* the product complex of the gas-phase protolysis Ta(N(CH3)2)5 + HI → Ta(N(CH3)2)4I + HN(CH3)2, singlet: ωB97X-D3(BJ) entropy change from the isolated reactants at 298 K and 1 bar -173.1 J/(mol K), overall charge on the first reactant's atoms by Hirshfeld (stockholder) partitioning 0.18 e
* product complex of the gas-phase abstraction Si(CH3)3(N(CH3)2) + F → Si(CH2)(CH3)2(N(CH3)2) + HF, S = 1/2: ωB97X-D3(BJ) entropy change from the isolated reactants at 298 K and 1 bar -111.0 J/(mol K), overall charge on the first reactant's atoms by Hirshfeld (stockholder) partitioning 0.30 e, fragment spin population of reactant 1 1.00
* intermediate of the gas-phase protolysis Co(EtCp)2 + HI → Co(EtCp)I + EtCpH, doublet, whose only reacting bonds are the old Co-C and the new H-C; EtCpH: 1-ethylcyclopentadiene: ωB97X-D3(BJ) entropy change from the isolated reactants at 298 K and 1 bar -145.6 J/(mol K), overall charge on the first reactant's atoms by Hirshfeld (stockholder) partitioning 0.57 e, fragment spin population of reactant 1 0.98
* pre-reaction complex of the gas-phase ligand exchange TiH$_2$I$_2$ + AlH$_3$ → TiH$_3$I + AlH$_2$I, multiplicity: singlet: ωB97X-D3(BJ) entropy change from the isolated reactants at 298 K and 1 bar -157.8 J/(mol K), Ti–Al bond length (additional bond between the reactants) 2.45 Å, MBO of the extra Ti–Al bond between the two reactants 0.65, Ti–H bond length (additional bond between the reactants) 1.92 Å, MBO of the extra Ti–H bond between the two reactants 0.35, H–Al bond length (additional bond between the reactants) 1.66 Å
* the reactant complex of the gas-phase oxidative addition RuH2(PF3)3 + CH3OH → RuH3(CH3O)(PF3)3, singlet: ωB97X-D3(BJ) entropy change from the isolated reactants at 298 K and 1 bar -168.3 J/(mol K), overall charge on the first reactant's atoms by Hirshfeld (stockholder) partitioning -0.20 e
* intermediate of the gas-phase reaction CoCp(CO)2 + SiF(OSiH3)3 → CoF(CO)2 + Si(OSiH3)3(cyclo[CHCHCHCHCH]), singlet, with both the old and the new bonds; second reactant: a molecular model of a fluoride; surface modeled: silica: ωB97X-D3(BJ) entropy change from the isolated reactants at 298 K and 1 bar -226.4 J/(mol K), overall charge on the first reactant's atoms by Hirshfeld (stockholder) partitioning 0.44 e
* product complex for the gas-phase ligand-exchange reaction AlH(CH$_3$)$_2$ + SiF$_4$ → AlH(CH$_3$)F + SiF$_3$CH$_3$, multiplicity: singlet: ωB97X-D3(BJ) entropy change from the isolated reactants at 298 K and 1 bar -141.9 J/(mol K), Al–F bond length (additional bond between the reactants) 2.06 Å, MBO of the extra Al–F bond between the two reactants 0.28, overall charge on the first reactant's atoms by Hirshfeld (stockholder) partitioning 0.14 e
* reactant complex of the gas-phase addition Mo((CH3)3CN)2Cl2 + CH3OH → Mo((CH3)3CNH)((CH3)3CN)(CH3O)Cl2, multiplicity: singlet: ωB97X-D3(BJ) entropy change from the isolated reactants at 298 K and 1 bar -169.9 J/(mol K), overall charge on the first reactant's atoms by Hirshfeld (stockholder) partitioning -0.14 e
* reactant complex of the gas-phase abstraction Cu(Me-amd) + O → Cu(CH3NC(CH2)NCH3) + OH, triplet; Me-amd: N,N'-dimethylacetamidinate: ωB97X-D3(BJ) entropy change from the isolated reactants at 298 K and 1 bar -117.5 J/(mol K), Cu–O bond length (additional bond between the reactants) 1.76 Å, MBO of the extra Cu–O bond between the two reactants 1.12, overall charge on the first reactant's atoms by Hirshfeld (stockholder) partitioning 0.35 e, fragment spin population of reactant 1 0.85
* the reactant complex of the gas-phase ligand exchange NiHCl + BH3 → NiH2 + BH2Cl, triplet: ωB97X-D3(BJ) entropy change from the isolated reactants at 298 K and 1 bar -154.8 J/(mol K), Ni–B bond length (additional bond between the reactants) 1.90 Å, MBO of the extra Ni–B bond between the two reactants 0.68, Ni–H bond length (additional bond between the reactants) 1.78 Å, MBO of the extra Ni–H bond between the two reactants 0.31, H–B bond length (additional bond between the reactants) 1.28 Å
* entrance-channel complex of the gas-phase RuCl2(CO)3 + HCOOH → Ru(HCOO)Cl(CO)3 + HCl protolysis, total electron spin 0: ωB97X-D3(BJ) entropy change from the isolated reactants at 298 K and 1 bar -178.9 J/(mol K), overall charge on the first reactant's atoms by Hirshfeld (stockholder) partitioning -0.10 e
* intermediate of the gas-phase reaction Mo(N(CH3)2)4 + Si(NH2)4 → Mo(N(CH3)2)3(NH2) + Si(NH2)3(N(CH3)2), singlet, with both the old and the new bonds; second reactant: a molecular model of an amino group; surface modeled: silicon nitride: ωB97X-D3(BJ) (remark: spin-contaminated) entropy change from the isolated reactants at 298 K and 1 bar -215.2 J/(mol K), Mo–N bond length (additional bond between the reactants) 2.38 Å, MBO of the extra Mo–N bond between the two reactants 0.34, overall charge on the first reactant's atoms by Hirshfeld (stockholder) partitioning 0.00 e, first-reactant net spin population, absolute value 0.01
* the reactant complex of the gas-phase oxidative addition RuH2(PF3)3 + NH3 → RuH3(NH2)(PF3)3, singlet: ωB97X-D3(BJ) entropy change from the isolated reactants at 298 K and 1 bar -157.3 J/(mol K), overall charge on the first reactant's atoms by Hirshfeld (stockholder) partitioning -0.24 e
* the reactant complex of the gas-phase ligand exchange Al(C2H5)2(CH3) + Zn(C2H5)2 → Al(C2H5)3 + Zn(C2H5)(CH3), singlet: ωB97X-D3(BJ) entropy change from the isolated reactants at 298 K and 1 bar -193.6 J/(mol K), overall charge on the first reactant's atoms by Hirshfeld (stockholder) partitioning -0.17 e
* WCl$_5$·CH$_3$C(O)OH adduct preceding gas-phase protolysis to W(CH$_3$C(O)O)Cl$_4$ and HCl, S = 1/2: ωB97X-D3(BJ) entropy change from the isolated reactants at 298 K and 1 bar -165.1 J/(mol K), overall charge on the first reactant's atoms by Hirshfeld (stockholder) partitioning -0.20 e, fragment spin population of reactant 1 0.97
* initial complex formed between SnCl$_2$ and SiHCl in the gas phase en route to the insertion product Sn(SiHCl$_2$)Cl, multiplicity: singlet: ωB97X-D3(BJ) entropy change from the isolated reactants at 298 K and 1 bar -164.7 J/(mol K), Sn–H bond length (additional bond between the reactants) 2.02 Å, MBO of the extra Sn–H bond between the two reactants 0.35, overall charge on the first reactant's atoms by Hirshfeld (stockholder) partitioning 0.08 e
* product complex of the gas-phase protolysis Ru(Me-amd)2(CO)2 + HCOOH → Ru(Me-amd)(HCOO)(CO)2 + HMe-amd, singlet; HMe-amd: N,N'-dimethylacetamidine, Me-amd: N,N'-dimethylacetamidinate: ωB97X-D3(BJ) entropy change from the isolated reactants at 298 K and 1 bar -198.3 J/(mol K), overall charge on the first reactant's atoms by Hirshfeld (stockholder) partitioning 0.31 e
* SnCl$_4$·CH$_3$CH(CH$_3$)OH adduct preceding gas-phase protolysis to Sn(CH$_3$CH(CH$_3$)O)Cl$_3$ and HCl, multiplicity: singlet: ωB97X-D3(BJ) entropy change from the isolated reactants at 298 K and 1 bar -155.0 J/(mol K), overall charge on the first reactant's atoms by Hirshfeld (stockholder) partitioning -0.20 e
* pre-reaction complex of the gas-phase ligand exchange TaHI$_4$ + BH$_3$ → TaH$_2$I$_3$ + BH$_2$I, multiplicity: singlet: ωB97X-D3(BJ) entropy change from the isolated reactants at 298 K and 1 bar -167.9 J/(mol K), Ta–B bond length (additional bond between the reactants) 2.20 Å, MBO of the extra Ta–B bond between the two reactants 0.69, Ta–H bond length (additional bond between the reactants) 1.99 Å, MBO of the extra Ta–H bond between the two reactants 0.33, H–B bond length (additional bond between the reactants) 1.26 Å
* reaction intermediate of MoH(O)$_2$Br + BH$_3$ → MoH$_2$(O)$_2$ + BH$_2$Br (ligand exchange, gas phase), singlet, whose only reacting bonds are the old Mo-Br and the new Mo-H, off the path: ωB97X-D3(BJ) entropy change from the isolated reactants at 298 K and 1 bar -132.5 J/(mol K), O–B bond length (additional bond between the reactants) 1.35 Å, MBO of the extra O–B bond between the two reactants 1.15, overall charge on the first reactant's atoms by Hirshfeld (stockholder) partitioning -0.06 e
* the reactant complex of the gas-phase abstraction AlH(CH3)2 + Br → Al(CH3)2 + HBr, doublet: ωB97X-D3(BJ) entropy change from the isolated reactants at 298 K and 1 bar -98.9 J/(mol K), Al–Br bond length (additional bond between the reactants) 2.28 Å, MBO of the extra Al–Br bond between the two reactants 1.07, overall charge on the first reactant's atoms by Hirshfeld (stockholder) partitioning 0.24 e, fragment spin population of reactant 1 0.96
* initial complex of WBr5 with Al(C2H5)3 on the gas-phase ligand-exchange pathway to W(C2H5)Br4 + Al(C2H5)2Br, total electron spin 1/2: ωB97X-D3(BJ) entropy change from the isolated reactants at 298 K and 1 bar -191.0 J/(mol K), overall charge on the first reactant's atoms by Hirshfeld (stockholder) partitioning 0.32 e, fragment spin population of reactant 1 0.99
* prereactive complex in the gas-phase abstraction reaction of F atoms with AlH(CH$_3$)$_2$ forming Al(CH$_3$)$_2$ and HF, S = 1/2: ωB97X-D3(BJ) entropy change from the isolated reactants at 298 K and 1 bar -101.6 J/(mol K), Al–F bond length (additional bond between the reactants) 1.67 Å, MBO of the extra Al–F bond between the two reactants 1.03, overall charge on the first reactant's atoms by Hirshfeld (stockholder) partitioning 0.32 e, fragment spin population of reactant 1 0.98
* prereactive complex in the gas-phase abstraction reaction of O atoms with Ga(C$_2$H$_5$)$_3$ forming Ga(C$_2$H$_4$)(C$_2$H$_5$)$_2$ and OH, 2S+1 = 3: ωB97X-D3(BJ) entropy change from the isolated reactants at 298 K and 1 bar -103.6 J/(mol K), Ga–O bond length (additional bond between the reactants) 1.83 Å, MBO of the extra Ga–O bond between the two reactants 1.01, overall charge on the first reactant's atoms by Hirshfeld (stockholder) partitioning 0.31 e, fragment spin population of reactant 1 1.04